formula  case  functional  remark  result
short-circuited Mo(110)/wurtzite Al₀.₆₇Sc₀.₃₃N(0001)/Mo(110) capacitor  8 cation planes thick, ordered alloy with zigzag chains of the rarer cation, bcc Mo strained to fit the film, single domain, with Y in place of all the outermost cations at its top interface  PBEsol with a finer k-mesh on r2SCAN+rVV10 geometries  not checked against measurements; an interface reacted; an energy is sensitive to spin  energy of the up-polarized state relative to the down-polarized state 0.34 J/m2
HCO on Mo(321) precovered with 1.2 ethylbenzene molecules per nm²  1.67 nm² cell, PhEt: ethylbenzene  r2SCAN+rVV10//rev-vdW-DF2  the same calculation in rev-vdW-DF2 missed its lab check on clean surfaces  energy of formation from CH₄(g), H₂O(g) and H₂(g) 0.24 eV
hydroxylated wurtzite ZnO(0001) (5.6 bridging OH nm⁻²)  reaction O-H* + Ti(OiPr)4 → O-Ti(OiPr)3* + iPrOH (first ligand exchange), 1.08 nm² surface cell  rev-vdW-DF2//r2SCAN+rVV10  r2SCAN+rVV10 missed its lab check on barriers; crowded by its periodic images; the polar slab has an unscreened field  activation energy from the adsorbed state 0.72 eV; ETS relative to separated reactants -1.43 eV; Ea,rev (from adsorbed products) 0.19 eV
Ge(111), with one Cl on each top Ge atom, after adsorbing 3.2 Cl per nm²  reaction Cl(g) → Cl(surface), 1.25 nm² cell  HSE06//r2SCAN+rVV10  r2SCAN+rVV10 missed its lab check on metals; a rebuilt layer, which a real surface needn't reach  mean reaction energy between zero coverage and this coverage -1.85 eV
O-site vacancy in 5:1 In:Zn amorphous oxide (cation atomic ratio)  independent structural model 3 with 174 atoms  r2SCAN + transition-state theory  a learned potential made the glass; not checked against measurements; corrected for the glass's own relaxation  log10 of the pre-exponential factor of the diffusion coefficient in cm²/s, q = +2, from 100 to 400 °C -0.8
Si-site P-doped Si₃Ge (P-4m2, P/(P+Si) = 1.04%, N_P = 3.8×10²⁰ cm⁻³)  ordered alloy, q = 0 dopants in a periodic supercell, 4 Si first neighbours, undoped-host r2SCAN lattice parameters, -42m site symmetry, scalar-relativistic  HSE06 on r2SCAN geometries  not checked against measurements; another form is close in energy, and other methods may prefer it  rms electron–impurity matrix element times supercell volume at momentum transfer 0.57 Å⁻¹, 0.21 eV from the band edge 24 eV Å³
Cd-doped layered hexagonal ZnS (16.7% of cation sites, layers held flat)  fully relaxed Zn₄₀Cd₈S₄₈ supercell, one special quasi-random structure  PBEsol  not checked against measurements  cell length a 4.009 Å; cell parameter c 5.719 Å
gas-phase dissociative electron attachment e⁻ + BMe2(SiMe3) → BMe(SiMe3)⁻ + CH3  -  B2GP-PLYP-D3(BJ)//ωB97X-D3(BJ)  not checked against measurements  minimum energy thermochemically required for the reaction at 0 K 3.84 eV